Computed values

formula, space group, case, functional, remark, ΔE_sub [eV]
MgY4Ga3, P4/mmm, "Zn_Mg defect, 1 in 4", GGA-PBEsol, -, -0.70
Si2C, I-4m2, "Bi_Si defect (next to 4 C), 1 in 20", TM, doubtful: it includes the strain energy of another functional's geometry, 3.99
Zn7S3Se4, R3m, "P_Se defect (site 2 of 4), 1 in 12", r²SCAN, -, 2.02
D022 VPt3, I4/mmm, "Si_V defect, 1 in 8", SevenNet-l3i5 (machine-learned potential), -, 0.56
CuAl2-type Ta2Ni, I4/mcm, "Sn_Ta defect, 1 in 16", BEEF-vdW, doubtful: it includes the strain energy of another functional's geometry, 0.51
Ti5Si4, P41212, "Hf substituting for Ti (14-fold site), 1 in 20", BEEF-vdW, doubtful: it includes the strain energy of another functional's geometry, 0.47
MgPbF6, R-3, "Bi_Pb defect, 1 in 4", r²SCAN, -, -0.03
CdZnSeTe, Pmn21, "Cu_Zn defect, 1 in 8", optPBE-vdW, doubtful: it includes the strain energy of another functional's geometry, 1.31
Mn3Fe4, R3, "Ru_Fe defect (site 2 of 2), 1 in 20", MACE-MPA-0 (machine-learned potential), "doubtful: the cells may differ in a second way, such as a distortion that only some of them made, so their differences needn't come from the stated change", 0.28
In5AlN5As, P1, "Zn_In defect (site 3 of 5), 1 in 10", r²SCAN, -, 0.54
wurtzite CdSe, -, "Re_Cd defect, 1 in 18", r²SCAN, doubtful, 4.72
L12 MnNi3, Pm-3m, "Ge_Ni defect, 1 in 24", HSE, -, -0.90
Fe3Ir, Fm-3m, "Co_Fe defect (next to 8 Fe), 1 in 24", mBEEF, doubtful: it includes the strain energy of another functional's geometry, -0.35
TiCuAl4, I4/mmm, "Ag_Cu defect, 1 in 4", PET-OMat-S (machine-learned potential), -, 0.46
Zr2WGe2, P4/mbm, "Nb substituting for Zr, 1 in 12", GGA-PBEsol, -, 0.99
Ti2Pd3, C2/m, "In substituting for Ti, 1 in 12", optB88-vdW, doubtful: it includes the strain energy of another functional's geometry, 0.26
1T-TiS2, -, "Fe_Ti defect, 1 in 9", optB88-vdW, doubtful: it includes the strain energy of another functional's geometry, 3.68
ordered Hg0.75Zn0.25Te, R3m, "In_Zn defect, 1 in 4", r2SCAN+rVV10, doubtful: it includes the strain energy of another functional's geometry, 0.59
Ruddlesden-Popper Sr2TiO4, I4/mmm, "Er substituting for Sr, 1 in 10", SevenNet-0 (machine-learned potential), -, -0.92
BaSi2, P4332, "La_Ba defect, 1 in 8", LDA, doubtful: it includes the strain energy of another functional's geometry, 0.05
Cs2BaCd2Se4, C2/m, "Cl_Se defect (3-fold site), 1 in 12", r²SCAN, -, 0.25
Bi3Te2S, P-3m1, "Zn substituting for Bi (next to 3 S), 1 in 18", BEEF-vdW, doubtful, -0.01
Ni2Ge, P63/mmc, "Zn_Ge defect, 1 in 12", MACE-MPA-0 (machine-learned potential), -, 0.28
Ti4Co7Ge6, Im-3m, "Al_Ge defect, 1 in 12", r²SCAN, -, -0.07